Computed values

Crystal; Symmetry; System; Functional; Remark; Result; measured
K4CdAs2; R-3m; -; r2SCAN+rVV10; -; largest eigenvalue of κ_lat (r2SCAN, phonon BTE, T = 300 K) 1.30 W m⁻¹ K⁻¹; -
CoNi3Si8; Pm-3m; (100) surface, no spin; DFT (r2SCAN); -; specific surface energy 1.95 J m-2; -
CuGeAsSe; Pmn21; -; hybrid DFT (HSE06); -; V/N 22.0 Å3/atom; -
potassium strontium fluorocarbonate (KSr(CO3)F); P-6m2; -; DFT (r2SCAN); -; total magnetic moment per atom 0.00 μB per atom; -
Ta3V2B6; Cmmm; -; DFT (r2SCAN); -; E_f -0.86 eV per atom; -
TaGe; Pnma; -; DFT (r2SCAN); -; V/N 16.6 Å3/atom; -
YCu3Se3; R-3; -; DFT (r2SCAN); -; "D_calc 6.21 g/cm³; energy above the lowest-energy combination of other phases 17 meV atom⁻¹; energy of cohesion 4.21 eV per atom"; YCu3Se3 (trigonal, P-3): density = 5.8 g/cm³ (X-ray)
Y3ZrPd12; P4/mmm; -; DFT (r2SCAN); -; "D_calc 10.07 g/cm³; energy above the lowest-energy combination of other phases 1 meV atom⁻¹; energy of cohesion 5.09 eV per atom; N(EF) 0.25 per eV per atom"; -
GaSiO3; I41/a; -; r2SCANh; without LO-TO splitting; ω_max(Γ) 1184 cm⁻¹; -
clinopyroxene CaCoSi2O6; -; -; r2SCAN+U; -; "D_calc 3.75 g/cm³; energy above the lowest-energy combination of other phases -9 meV atom⁻¹"; -
ordered InSb0.75P0.25; I-42m; -; hybrid DFT (HSE06); -; V/N 32.4 Å3/atom; -
MgZn2S3; Cmc21; -; r2SCAN with independent particles and HSE06's gap; -; "Abbe no. 21.9; spread in the absorption edge across light polarizations 0.02 eV; independent-particle electronic dielectric constant 4.71; theoretical maximum solar cell efficiency for a film 500 nm thick 0.1 %; optical absorption coefficient α at 589 nm 0.00 per μm"; -
zabuyelite (dilithium carbonate); -; -; optB86b-vdW; -; total magnetic moment per atom 0.00 μB per atom; -
BaMg2O3; Immm; -; Boltzmann equation in r2SCAN; -; "coherence fraction κC/(κP + κC) at room temperature from r2SCAN BTE calculations 4.06 %; r2SCAN Boltzmann-transport lattice thermal conductivity anisotropy (highest/lowest direction) at room temperature 1.41; minimum principal component of κph(300 K) from the BTE at the r²SCAN level 7.90 W m⁻¹ K⁻¹; ⟨Γ/ω⟩ (phonon BTE, r2SCAN, 300 K) 1.84 %; BTE-calculated mean phonon thermal conductivity κph at room temperature using the r²SCAN functional 9.53 W m⁻¹ K⁻¹"; -
Sr2LaSbO6; P21/c; -; G0W0 with the Bethe-Salpeter equation (from r2SCAN); estimated for the indirect exciton, with the direct one at 5.64 eV; theoretical optical band gap (G0W0-BSE) 5.46 eV; -
ordered Zr4.5Ti0.5In; Pmmm; -; DFT-PBEsol; -; total magnetic moment per atom 0.00 μB per atom; -